DFT (r2SCAN) run on Bi2La2O7 (space group Fd-3m, #227) finished: lowest plasma energy ħω_p over all polarisations = 1.65 eV, ωp,mid/ωp,max (principal values) = 1, α_sol (flat surface) = 80 %, visible light transmittance of a film 10 nm thick = 83 %, −Re(ε)/Im(ε) at a wavelength of 633 nm = 0.00, reflectivity R(λ = 633 nm) = 16 %
Meep, on r2SCAN+U with the gap of HSE06 run on CrO4Ta (space group I41md, #109) finished: wire-grid polarizer extinction ratio at 248 nm = 9.1 dB, transmittance of the wire-grid polariser at a wavelength of 248 nm = 72 %
hybrid DFT (HSE06) run on SrCaSi (space group P-62m) finished: calculated E_gap = 0.24 eV
Meep, on r2SCAN with the gap of HSE06 run on Lu5O12Re2 (space group C2/m, #12), gap: HSE06, wavelength: 210, period: 109, width: 33, height: 163 finished: extinction ratio of the wire-grid polarizer at 210 nm = 14.7 dB, wire grid polariser transmission at 210 nm = 44 %
DFT (r2SCAN) run on CoGe2Y (space group Cmcm, #63) finished: shear modulus = 45 GPa, Young modulus = 120 GPa
HSEsol run on InLiSe6Sn2 (space group Cc, #9) finished: average volume per atom = 30.3 Å³/atom
DFT (r2SCAN) run on Ga2SnTe(111) (space group P-4m2, #115) finished: surface energy σ = 0.55 J/m^2
DFT (r2SCAN) run on m-LaO4V, temperature: 300 finished: lattice thermal conductivity along the c axis at room temperature (BTE, r2SCAN) = 2.53 W/(m·K)
DFT (r2SCAN) run on CoCu3Y4 (space group Pm, #6) finished: enthalpy of formation = -0.19 eV atom⁻¹
r2SCAN+U run on Li2NiO8W2 (space group P-1, #2) finished: ρ = 7.04 g/cc, energy relative to competing phases = -9 meV atom⁻¹
DFT (r2SCAN) run on NaFe2Mo2O8(OH)·H2O (space group Cm, #8) finished: shear modulus = 29 GPa, Young modulus = 73 GPa
DFT (r2SCAN) run on In8SbAs7 (space group F-43m) (remark: without scattering by electrons) finished: BTE-calculated LTC along the a axis at room temperature using r2SCAN = 16.32 W/(m·K), r2SCAN lattice thermal conductivity κL in the b direction at room temperature from the phonon Boltzmann equation = 16.32 W/(m·K), lattice thermal conductivity along the c axis at room temperature (BTE, r2SCAN) = 16.32 W/(m·K), average lattice thermal conductivity κL at room temperature without isotope scattering (Boltzmann transport equation, r2SCAN) = 16.35 W/(m·K), lattice thermal conductivity along the most conductive direction at room temperature (BTE, r2SCAN) = 16.32 W/(m·K)
r2SCAN's bands fitted to HSE06's (with spin-orbit coupling) run on half-Heusler PdSnTi finished: SOC-included HSE06 gap of the input bands = 0.71 eV
DFT (r2SCAN) run on AsClF2(140) (space group Ama2, #40) finished: surface energy σ = 0.04 J/m^2
r2SCAN+U run on O3TiV (space group R-3, #148) finished: max. atomic moment = 2.06 μB, magnetisation μ0M = 0.00 T, energy advantage of parallel spin alignment over the best alternative arrangement = -211 meV per magnetic atom
hybrid DFT (HSE06) run on Ag2BeSnTe4 (space group I-42m, #121) finished: enthalpy of formation = -0.26 eV atom⁻¹
DFT (r2SCAN) run on Sc3As2S (space group Immm), (010) surface finished: electron work function = 3.36 eV
isotropic Eliashberg theory in r2SCAN run on Hf3BN2 (space group Cmcm) finished: superconducting transition temperature from isotropic Eliashberg theory = 2.4 K
r2SCAN, with independent particles run on BiOSc2 (space group P4/nmm, #129), gap: HSE06 finished: film thickness required to reach an optical density of 3 at 193 nm = 58 nm, refractive index n of the film at 193 nm = 1.29, imaginary refractive index k of the film at 193 nm = 1.91
DFT (r2SCAN) run on C6Fe21Mo2 (space group Fm-3m, #225) finished: max. atomic moment = 2.91 μB, magnetisation μ0M = 1.74 T, Fermi-level spin polarization magnitude = 75 %, energy advantage of parallel spin alignment over the best alternative arrangement = 38 meV per magnetic atom
DFT (r2SCAN) run on Mn8Co (space group I4/mmm), (301) surface finished: surface energy σ = 1.66 J/m^2
DFT (r2SCAN) run on NNb (space group Fm-3m, #225) finished: hyperbolic bandwidth = 0.00 eV, metric chroma (C*) = 2, lightness L* = 96, redness (a*) = -1, color coordinate b* = 2, lowest plasma energy ħω_p over all polarisations = 10.01 eV
DFT (r2SCAN) run on AgPPd5 (space group P4/mmm, #123) finished: hyperbolic bandwidth = 0.00 eV, metric chroma (C*) = 3, lightness L* = 79, redness (a*) = 1, color coordinate b* = 3, lowest plasma energy ħω_p over all polarisations = 4.83 eV
DFT (r2SCAN) run on CoGeS (space group P21/c) finished: ρ = 6.34 g/cc, energy relative to competing phases = 22 meV atom⁻¹, cohesion energy = 4.21 eV atom⁻¹